formula & space group & case & method & Δμ_tot of the cell upon incorporation of a single F atom [Bohr magnetons] \\
\hline
Nb5Ge & Cmmm, #65 & F interstitial (F_i) & r2SCAN & 0.00 \\
Zr4MoC5 & R-3m, #166 & F interstitial (F_i) & r2SCAN & 0.00 \\